{"compound": "Ba4C4BrCl", "space_group": "C2", "method": "DFT-r2SCAN", "energy of mixing from Ba2C2Br and Ba2C2Cl in the C2/c structure [meV/atom]": 2.081}